When orthorhombic Mg₃Ta₂NbPt₆ (Cmmm) is calculated with r2SCAN+SOC, the E_form is -0.78 eV per atom.

When tetragonal Pb₃Sn₂SeTe₄ (I4mm) is calculated with DFT-r2SCAN, the E_form is -0.43 eV per atom.

When LuPt2Si2 (I4/mmm) is calculated with DFT-r2SCAN, the E_form is -1.02 eV per atom.

When InGaAsP (R3m) is calculated with r2SCAN+D3(BJ)-ATM, the E_form is -0.22 eV per atom.